Calculated properties

[r2SCAN + spin-orbit coupling] Sc4Te5S in C2/m, electron carriers (remark: The undoped crystal's own electrons and holes change the coefficient by 10 μV/K or more up to 10²⁰ per cm³ at 300 K, up to 10²¹ at 600 K and up to 10²¹ at 900 K, and the second set's often at heavier doping and lower temperature too. Those values, of which some even have their sign reversed, hang on the overlap, and on giving electrons and holes the same relaxation time. r2SCAN can close a real gap): maximum PF/τ at 300 K = 1.8 ×10¹⁰ W/(m K² s)
[r2SCAN + spin-orbit coupling] VAgBaS4 in P21/m, holes in the valence band (remark: The undoped crystal's own electrons and holes change the coefficient by 10 μV/K or more up to 10¹⁸ per cm³ at 900 K, and the second set's often at heavier doping and lower temperature too. Those values hang on the gap, and on giving electrons and holes the same relaxation time. r2SCAN usually makes a gap too narrow. HSE06 gives these bands a gap of 1.83 eV): maximum PF/τ at 600 K = 27 ×10¹⁰ W/(m K² s), maximum PF/τ at 900 K = 34 ×10¹⁰ W/(m K² s)
[r2SCAN + spin-orbit coupling] Mo3WS8 in P-6m2, holes in the valence band (remark: The undoped crystal's own electrons and holes change the coefficient by 10 μV/K or more up to 10¹⁸ per cm³ at 900 K, and the second set's often at heavier doping and lower temperature too. Those values hang on the gap, and on giving electrons and holes the same relaxation time. r2SCAN usually makes a gap too narrow): maximum PF/τ at 300 K = 3.3 ×10¹⁰ W/(m K² s), maximum PF/τ at 600 K = 10 ×10¹⁰ W/(m K² s), maximum PF/τ at 900 K = 19 ×10¹⁰ W/(m K² s)
[HSE06 + spin-orbit coupling] Ga4CdAs4Se in R3m, holes in the valence band: maximum power factor per unit relaxation time (PF/τ) for Seebeck magnitudes ≥ 100 μV/K at 600 K = 14 ×10¹⁰ W/(m K² s)
[HSE06 + spin-orbit coupling] palladinite (PdO), holes in the valence band: maximum power factor per unit relaxation time (PF/τ) for Seebeck magnitudes ≥ 100 μV/K at 300 K = 5.8 ×10¹⁰ W/(m K² s)
[r2SCAN + spin-orbit coupling] WMo3Se8 in P-6m2, holes (remark: The undoped crystal's own electrons and holes change the coefficient by 10 μV/K or more up to 10¹⁸ per cm³ at 900 K, and the second set's often at heavier doping and lower temperature too. Those values hang on the gap, and on giving electrons and holes the same relaxation time. r2SCAN usually makes a gap too narrow): maximum PF/τ at 300 K = 4.5 ×10¹⁰ W/(m K² s), maximum PF/τ at 600 K = 14 ×10¹⁰ W/(m K² s), maximum PF/τ at 900 K = 28 ×10¹⁰ W/(m K² s)
[HSE06 + spin-orbit coupling] TaO2 in I41/a, holes: maximum PF/τ at 300 K = 6.1 ×10¹⁰ W/(m K² s), maximum PF/τ at 600 K = 16 ×10¹⁰ W/(m K² s), maximum PF/τ at 900 K = 21 ×10¹⁰ W/(m K² s)
[r2SCAN + spin-orbit coupling] MgSb2Te4 in R-3m, electrons (remark: The undoped crystal's own electrons and holes change the coefficient by 10 μV/K or more up to 10¹⁸ per cm³ at 600 K and up to 10¹⁹ at 900 K, and the second set's often at heavier doping and lower temperature too. Those values hang on the gap, and on giving electrons and holes the same relaxation time. r2SCAN usually makes a gap too narrow. HSE06 gives these bands a gap of 0.48 eV): maximum power factor per unit relaxation time (PF/τ) for Seebeck magnitudes ≥ 100 μV/K at 300 K = 15 ×10¹⁰ W/(m K² s)